First-principles data

Within r2SCAN+rVV10, triclinic C8H10N4NiO6S2 (No. 2) is found to have a single-crystal elastic constant C45 of -4.4 GPa, a single-crystal elastic constant C46 of 2.7 GPa and a single-crystal elastic constant C56 of 2.9 GPa.
rhombohedral CeLa3O6 (No. 148) was studied in r2SCAN+U, where its single-crystal elastic constant C15 equals 2.7 GPa.
Cu2Ti5S10 (P-1) was studied in DFT (r2SCAN), where its single-crystal elastic constant C24 equals -2.3 GPa, its single-crystal elastic constant C25 equals 4.9 GPa, its single-crystal elastic constant C26 equals 9.4 GPa, its single-crystal elastic constant C34 equals 26.6 GPa, its single-crystal elastic constant C35 equals -13.6 GPa and its single-crystal elastic constant C36 equals 3.7 GPa.
Sc3Co2Sn4 (C2/m) was studied in DFT (r2SCAN), where its single-crystal elastic constant C44 equals 40.4 GPa, its single-crystal elastic constant C55 equals 28.3 GPa, its single-crystal elastic constant C66 equals 60.3 GPa, its single-crystal elastic constant C15 equals -4.9 GPa, its single-crystal elastic constant C25 equals 10.8 GPa and its single-crystal elastic constant C35 equals -17.6 GPa.
orthorhombic RhNiCa2Ge4 (No. 38) was studied in DFT (r2SCAN), where its single-crystal elastic constant C44 equals 24.5 GPa, its single-crystal elastic constant C55 equals 31.7 GPa and its single-crystal elastic constant C66 equals 66.8 GPa.
TiCu4Zn5 (P4/mmm) was studied in DFT (r2SCAN), where its single-crystal elastic constant C11 equals 167 GPa, its single-crystal elastic constant C12 equals 101 GPa, its single-crystal elastic constant C13 equals 121 GPa, its single-crystal elastic constant C33 equals 150 GPa, its single-crystal elastic constant C44 equals 104 GPa and its single-crystal elastic constant C66 equals 78.2 GPa.
Within r2SCAN+rVV10, AuBi3 (P21/m) is found to have a single-crystal elastic constant C46 of -2.7 GPa.
monoclinic SnAg2F8 (No. 12) was studied in DFT (r2SCAN), where its single-crystal elastic constant C44 equals 6.6 GPa, its single-crystal elastic constant C55 equals 8.7 GPa, its single-crystal elastic constant C66 equals 10.7 GPa, its single-crystal elastic constant C15 equals -8.1 GPa, its single-crystal elastic constant C25 equals -5.0 GPa and its single-crystal elastic constant C35 equals -10.1 GPa.